Calculated properties

According to r2SCAN+U, SrCrF$_{6}$ (space group C2/m) has an average on-site plus induced spin moment μ$_{s}$ per Cr of 2 Bohr magnetons.
At the r2SCAN+U level, Li$_{2}$CrF$_{6}$ (space group P2$_{1}$/c) shows an average on-site plus induced spin moment μ$_{s}$ per Cr of 2 Bohr magnetons.
At the DFT-r2SCAN level, Hf3Co2RhGa3 (space group P-62m) shows an average on-site plus induced spin moment μ$_{s}$ per Co of 0.57 Bohr magnetons.
According to r2SCAN+U, Rb2ZnMnF6 (space group Fm-3m) has an average on-site plus induced spin moment μ$_{s}$ per Mn of 5 Bohr magnetons.
According to r2SCAN+U, Cd2NiF6 (space group P42/mnm) has an average on-site plus induced spin moment μ$_{s}$ per Ni of 2 Bohr magnetons.
According to r2SCAN+U, Ba$_{3}$NiNb$_{2}$O$_{9}$ (space group P$\bar{3}$m1) has an average on-site plus induced spin moment μ$_{s}$ per Ni of 2 Bohr magnetons.
At the DFT-r2SCAN level, Ag$_{3}$MnBr$_{2}$F$_{6}$ (space group C2/m) shows an average on-site plus induced spin moment μ$_{s}$ per Mn of 2.23 Bohr magnetons.
According to DFT-r2SCAN, SrInIrO$_{6}$ (space group P$\bar{3}$1c) has an average on-site plus induced spin moment μ$_{s}$ per Ir of 1.97 Bohr magnetons.